Crystal  Symmetry  System  Method  Remark  Minimum eigenvalue of the elastic dipole tensor P(q = -1), electron chemical potential at the VBM (positive for a defect that expands the host) [eV]  Intermediate principal value of the elastic dipole tensor (positive = expansive) for charge state -1, Fermi level at the VBM [eV]  Maximum principal elastic dipole, charge -1, E_F − E_VBM = 0 (positive for expansion) [eV]
dicopper oxide  Pn-3m  Cl-Mg pair (Cl_{O}–Mg_{Cu}), lowest formation energy configuration for each q  HSE06  the supercell may bias an open shell's anisotropy; not checked against measurements  -6.8  -2.1  1.8